DFT results

When Ga₄Au₄Ba (space group I4/m) is calculated with DFT (r2SCAN), the phonon-limited resistivity at 300 K along the best direction in r2SCAN is 22.03 μΩ cm, the ratio of the highest to the lowest resistivity by direction in r2SCAN is 2.74, the phonon-limited resistivity at 77 K by Ziman's formula in r2SCAN is 8.54 μΩ cm, the rise of the phonon-limited resistivity with temperature at 300 K is 0.341 % per K, the Drude lifetime of the electrons at 300 K in r2SCAN is 11.8 fs and the plasma energy in r2SCAN is 3.30 eV.
When In₃Sr₅ (space group I4/mcm) is calculated with DFT (r2SCAN), the phonon-limited resistivity at 300 K along the best direction in r2SCAN is 85.63 μΩ cm.
We ran DFT (r2SCAN) on Ir₄CaSi₃ (space group P4/mmm) and found that its phonon-limited resistivity at 300 K along the best direction in r2SCAN is 11.04 μΩ cm.
When Pd₃Sm₂Si₅ (space group Ibam) is calculated with DFT (r2SCAN), the phonon-limited resistivity at 300 K along the best direction in r2SCAN is 20.95 μΩ cm.
When Ta₂ZrN (space group P4/nmm) is calculated with DFT (r2SCAN), the phonon-limited resistivity at 300 K along the best direction in r2SCAN is 29.70 μΩ cm.
When ZrNb3C4 (space group R-3m) is calculated with DFT (r2SCAN), the phonon-limited resistivity at 300 K along the best direction in r2SCAN is 34.51 μΩ cm.
When La₃RbSe₄ (space group P6₃/mmc) is calculated with DFT (r2SCAN), the phonon-limited resistivity at 300 K along the best direction in r2SCAN is 53.02 μΩ cm.
We ran DFT (r2SCAN) on NiScY (space group P2₁/m) and found that its phonon-limited resistivity at 300 K along the best direction in r2SCAN is 76.85 μΩ cm.